We ran PBE on a (001) slab of TaMoO₄ [P2₁/c] (9.9 Å thick film) (remark: doubtful: the cells may differ in a second way, such as a distortion that only some of them made, so their differences needn't come from the stated change) and found that its surface energy σ is 1.0 J/m².

We ran PBEsol on the (010) surface of WRuO4 [Cmmm] (10.3 Å film) and found that its surface energy σ is 1.2 J/m².

When zinc blende cadmium monoxide is calculated with HSE06, the calculated VBM–CBM gap is 1.0 eV. In the lab, CdO (Fm-3m) shows an optical gap of 2.5 eV (direct).

We ran RPBE on the (100) surface of FeCoNi [Imm2] (3.7 Å film) and found that its workfunction is 3.8 eV.

When the (100) surface of NaZnAs [P4/nmm] (4.1 Å film) is calculated with PET-OMAD-S+D3(BJ) (machine-learned potential), the surface energy σ is 0.8 J/m².

We ran PW91 on LaY₂ScO₆ [R3] (remark: doubtful: it includes the strain energy of another functional's geometry) and found that its ΔE_f is -3.6 eV atom⁻¹.

We ran SCAN on Ti₃SeS₂ [P-6m2] and found that its electronic DOS in a window of about ±0.4 eV centered on the Fermi energy is 0.292 states/eV per atom.

We ran r²SCAN+rVV10 on Bi₄Sb₂STe₈ [P-1] and found that its a-axis length is 4.305 Å, its b is 10.69 Å and its c-axis lattice parameter is 11.39 Å.

We ran HSE06@PBE on a (010) slab of HfSnO₄ [P2₁/c] (9.6 Å thick film) and found that its calculated minimum direct energy gap is 4.108 eV.

When Li substituting for Zn in Zn4SnSiO8 [I-4] (1 in 8) is calculated with PBE (remark: doubtful: it includes the strain energy of another functional's geometry), the ΔE_sub is 0.6 eV.

When a substitutional vanadium impurity at the Ti site in TiTaSi₄ [F222] (1 out of 6) is calculated with r2SCAN, the ΔE_sub is 0.7 eV.

We ran r2SCAN on a (100) slab of InGa₂Sb₃ [I-4m2] (6.6 Å thick film) and found that its E_vac − E_VBM is 4.7 eV.

When a Ge_As center (10-fold site) in CoAgAs₄ [R-3m] (25% Ge substitution) is calculated with PBE, the electronic DOS in a window of about ±0.4 eV centered on the Fermi energy is 0.518 states/eV per atom.

When the (100) surface of Pb3Cd2Te5 [C2/m] (12.8 Å film) is calculated with PET-OMAD-S (machine-learned potential), the surface energy σ is 0.3 J/m².

When Ga3Te2S [C2/m] is calculated with PBE+D3(BJ), the ΔE_f is -0.4 eV atom⁻¹.

We ran r2SCAN on a neutral C-on-W antisite in WSiC2 [R3m] (28-atom cell) and found that its electronic DOS in a window of about ±0.4 eV centered on the Fermi energy is 0.352 states/eV per atom.

We ran LDA on a (001) slab of Hf₂Cd [I4/mmm] (6.9 Å thick film) and found that its electronic DOS in a window of about ±0.2 eV centered on the Fermi energy is 2.049 states/eV per atom.

When a (11-20) slab of vanadium(II) selenide [P6₃/mmc] (7.3 Å thick film) is calculated with r²SCAN+rVV10 (remark: not the ground state), the calculated VBM–CBM gap is 0.0 eV.

We ran PBE on a (010) slab of hafnium zirconate [P2₁/m] (3.6 Å thick film) and found that its CBM depth below vacuum is 2.5 eV.

When a (11-20) slab of GaAl₂As₂Sb [P3m1] (4.1 Å thick film) is calculated with PBEsol, the surface energy σ is 0.5 J/m².

We ran r²SCAN+rVV10 on HfTe2 [P-3m1] and found that its electronic DOS in a window of about ±0.4 eV centered on the Fermi energy is 0.220 states/eV per atom.

When the (110) surface of cristobalite-like GeSe2 [I-42d] (14.3 Å film) is calculated with LDA, the CBM depth below vacuum is 4.9 eV.

When Sn substituting for Bi (site 2 of 3) in a sheet of Bi3SbTe6 (1 in 6) is calculated with optB86b-vdW (remark: doubtful), the workfunction is 5.1 eV.

We ran HSE06@PBE on a (100) slab of MgTaNbO₆ [P-42₁m] (7.1 Å thick film) and found that its E_vac − E_VBM is 9.1 eV.